Q: What does PBEsol give for BeMg2S3 (Cc) (+3% shear strain between [010] and [001]) (remark: without LO-TO splitting)?
A: The highest optical phonon frequency at Γ is 525 cm⁻¹.